First-principles data

With rev-vdW-DF2, we obtain for the step in which adsorbed WO(OH) and adsorbed H react to give adsorbed WO and adsorbed H2O on W(110) (remark: the saddle is only one stage's, and another may be higher; DFT didn't follow the whole path) a transition-state W–O bond length for the bond being broken of 3.44 Å, an O–H distance in the transition state, forming bond of 0.98 Å, a ν‡ (magnitude of the imaginary frequency, fixed slab) of 189 cm⁻¹, a transition-state net Bader charge of the adsorbate of -0.62 e and a ΔE_ZPE‡ for the forward reaction of 0.07 eV.